compound  space group  case  theory  remark  result
B-niobia  C2/c  Ru-on-Nb substitution (Ru_Nb)  hybrid DFT (HSE06)  -  distance from the Ru atom to its nearest neighbour, O (charge +3) 1.68 Å; displacement of the Ru atom from the lattice site (charge +3) 0.21 Å; distance from the Ru atom to its nearest neighbour, O (charge +2) 1.72 Å; displacement of the Ru atom from the lattice site (charge +2) 0.15 Å; distance from the Ru atom to its nearest neighbour, O (charge +1) 1.70 Å; displacement of the Ru atom from the lattice site (charge +1) 0.13 Å
paratellurite (tellurium(IV) oxide)  -  Ru-on-Te substitution (Ru_Te)  hybrid DFT (HSE06)  this charge state isn't settled  distance from the Ru atom to its nearest neighbour, O (charge -4) 2.02 Å; displacement of the Ru atom from the lattice site (charge -4) 0.20 Å
rutile TiO2  P42/mnm  Ru on Ti's site  DD-RSH-CAM  -  distance from the Ru atom to its nearest neighbour, O (charge +3) 1.83 Å; displacement of the Ru atom from the lattice site (charge +3) 0.11 Å; distance from the Ru atom to its nearest neighbour, O (charge +2) 1.83 Å; displacement of the Ru atom from the lattice site (charge +2) 0.08 Å; distance from the Ru atom to its nearest neighbour, O (charge +1) 1.92 Å; displacement of the Ru atom from the lattice site (charge +1) 0.00 Å
tetragonal zirconium oxide  -  Ru-on-Zr substitution (Ru_Zr)  DD-RSH-CAM  -  distance from the Ru atom to its nearest neighbour, O (charge +4) 1.78 Å; displacement of the Ru atom from the lattice site (charge +4) 0.19 Å; distance from the Ru atom to its nearest neighbour, O (charge +1) 1.90 Å; displacement of the Ru atom from the lattice site (charge +1) 0.40 Å; distance from the Ru atom to its nearest neighbour, O (charge 0) 1.90 Å; displacement of the Ru atom from the lattice site (charge 0) 0.38 Å
ferroelectric LiNbO3  R3c  Ru on Li's site  DFT (r2SCAN)  -  distance from the Ru atom to its nearest neighbour, O (charge +7) 1.79 Å; displacement of the Ru atom from the lattice site (charge +7) 0.14 Å; distance from the Ru atom to its nearest neighbour, O (charge +6) 1.77 Å; displacement of the Ru atom from the lattice site (charge +6) 0.14 Å; distance from the Ru atom to its nearest neighbour, O (charge +5) 1.84 Å; displacement of the Ru atom from the lattice site (charge +5) 0.14 Å
alpha-quartz GeO2  P3121  Ru on Ge's site  DFT (r2SCAN)  -  distance from the Ru atom to its nearest neighbour, O (charge +3) 1.68 Å; displacement of the Ru atom from the lattice site (charge +3) 0.10 Å; distance from the Ru atom to its nearest neighbour, O (charge +2) 1.67 Å; displacement of the Ru atom from the lattice site (charge +2) 0.20 Å; distance from the Ru atom to its nearest neighbour, O (charge +1) 1.80 Å; displacement of the Ru atom from the lattice site (charge +1) 0.29 Å
t-hafnium dioxide  -  Ru in an interstitial position (Ru_i)  DD-RSH-CAM  this charge state isn't settled  distance from the Ru atom to its nearest neighbour, O (charge +6) 1.81 Å; distance from the Ru atom to its nearest neighbour, O (charge +5) 1.88 Å; distance from the Ru atom to its nearest neighbour, O (charge +3) 1.97 Å; distance from the Ru atom to its nearest neighbour, O (charge +2) 2.02 Å; distance from the Ru atom to its nearest neighbour, O (charge 0) 2.02 Å; distance from the Ru atom to its nearest neighbour, O (charge -1) 2.11 Å
rhombohedral perovskite lanthanum aluminum oxide  -  Ru-on-Al substitution (Ru_Al)  DFT (r2SCAN)  -  distance from the Ru atom to its nearest neighbour, O (charge +3) 1.91 Å; displacement of the Ru atom from the lattice site (charge +3) 0.00 Å; distance from the Ru atom to its nearest neighbour, O (charge +2) 1.93 Å; displacement of the Ru atom from the lattice site (charge +2) 0.00 Å; distance from the Ru atom to its nearest neighbour, O (charge +1) 1.96 Å; displacement of the Ru atom from the lattice site (charge +1) 0.00 Å
ordered PbZr0.5Ti0.5O3  R3m  Ru-on-Pb substitution (Ru_Pb), on the 3a site with 9 O neighbours at a mean 2.77 Å  DFT (r2SCAN)  this charge state isn't settled  distance from the Ru atom to its nearest neighbour, O (charge -2) 2.10 Å; displacement of the Ru atom from the lattice site (charge -2) 1.99 Å
tetragonal perovskite barium titanium oxide  -  Ru-on-Ba substitution (Ru_Ba)  hybrid DFT (HSE06)  the perfect host is probably unstable at 0 K  distance from the Ru atom to its nearest neighbour, O (charge +2) 1.90 Å; displacement of the Ru atom from the lattice site (charge +2) 1.24 Å; distance from the Ru atom to its nearest neighbour, O (charge +1) 1.88 Å; displacement of the Ru atom from the lattice site (charge +1) 1.04 Å; distance from the Ru atom to its nearest neighbour, O (charge 0) 1.97 Å; displacement of the Ru atom from the lattice site (charge 0) 1.06 Å
Si2ON2  Cmc21  interstitial Ru  DFT (r2SCAN)  -  distance from the Ru atom to its nearest neighbour, O (charge +2) 2.17 Å; distance from the Ru atom to its nearest neighbour, N (charge +1) 2.21 Å; distance from the Ru atom to its nearest neighbour, O (charge 0) 2.13 Å; distance from the Ru atom to its nearest neighbour, N (charge -1) 2.16 Å; distance from the Ru atom to its nearest neighbour, N (charge -2) 2.15 Å; distance from the Ru atom to its nearest neighbour, N (charge -3) 2.16 Å
B-Ta2O5  C2/c  interstitial Ru  hybrid DFT (HSE06)  -  distance from the Ru atom to its nearest neighbour, O (charge +6) 1.78 Å; distance from the Ru atom to its nearest neighbour, O (charge +5) 1.89 Å; distance from the Ru atom to its nearest neighbour, O (charge +4) 1.90 Å; distance from the Ru atom to its nearest neighbour, O (charge +3) 1.97 Å; distance from the Ru atom to its nearest neighbour, O (charge +2) 2.04 Å; distance from the Ru atom to its nearest neighbour, O (charge 0) 2.00 Å
ceria (cerium(IV) oxide)  Fm-3m  Ru in an interstitial position (Ru_i)  DFT (r2SCAN)  -  distance from the Ru atom to its nearest neighbour, O (charge +4) 2.14 Å; distance from the Ru atom to its nearest neighbour, O (charge +3) 2.12 Å; distance from the Ru atom to its nearest neighbour, O (charge +2) 2.11 Å
macedonite (lead titanium oxide)  -  Ru-on-Pb substitution (Ru_Pb)  hybrid DFT (HSE06)  -  distance from the Ru atom to its nearest neighbour, O (charge -1) 2.06 Å; displacement of the Ru atom from the lattice site (charge -1) 1.69 Å; distance from the Ru atom to its nearest neighbour, O (charge -2) 2.04 Å; displacement of the Ru atom from the lattice site (charge -2) 1.57 Å
cubic indium sesquioxide  -  Ru-on-In substitution (Ru_In), on the 8a site with 6 O neighbours at a mean 2.18 Å  hybrid DFT (HSE06)  -  distance from the Ru atom to its nearest neighbour, O (charge +3) 1.95 Å; displacement of the Ru atom from the lattice site (charge +3) 0.01 Å; distance from the Ru atom to its nearest neighbour, O (charge +2) 1.97 Å; displacement of the Ru atom from the lattice site (charge +2) 0.00 Å; distance from the Ru atom to its nearest neighbour, O (charge +1) 2.02 Å; displacement of the Ru atom from the lattice site (charge +1) 0.00 Å
tungstic oxide (WO3)  P21/c  Ru-on-W substitution (Ru_W)  DD-RSH-CAM  -  distance from the Ru atom to its nearest neighbour, O (charge +2) 1.65 Å; displacement of the Ru atom from the lattice site (charge +2) 0.13 Å; distance from the Ru atom to its nearest neighbour, O (charge +1) 1.73 Å; displacement of the Ru atom from the lattice site (charge +1) 0.19 Å; distance from the Ru atom to its nearest neighbour, O (charge 0) 1.76 Å; displacement of the Ru atom from the lattice site (charge 0) 0.22 Å